First-principles data

- trigonal Sn₃Pb₃C₄Ge₂ (P3m1), under 3 GPa pressure: rev-vdW-DF2 volume change -4.005 %
- delta′-niobium nitride (P6₃/mmc), under 5 GPa pressure: PBE volume change -1.517 %
- CoAuCu (P3m1), at 2.5 GPa: PBE volume change -1.518 %
- trigonal WMoS₂Te₂ (P3m1), under 6 GPa pressure: rev-vdW-DF2 volume change -9.028 %
- hexagonal tantalum diselenide (P6₃/mmc), under 4 GPa pressure: PBE+D3(BJ) volume change -6.633 %
- trigonal Sn₂PtS₄Se₂ (P3m1), under 1 GPa pressure: PBE+D3(BJ) volume change -2.864 %
- Zr4HfO10 (R-3m), at 8 GPa: PBEsol volume change -2.886 %
- trigonal Au₂NaClBr₂ (P3m1), under 2 GPa pressure: PBE volume change -5.583 %
- tetragonal CdZrO₂Br₂ (P4mm), under 2 GPa pressure: PBE+D3(BJ) volume change -5.100 %
- Ta2O5 (I4/mmm), at 2.5 GPa: PBE volume change -1.721 %
- trigonal Ta₂NbCo₉ (P3̄m1), under 7.5 GPa pressure: r²SCAN volume change -2.638 %
- rhombohedral ordered In₀.₅Al₀.₅Sb (R3m), under 1 GPa pressure: PBE volume change -2.206 %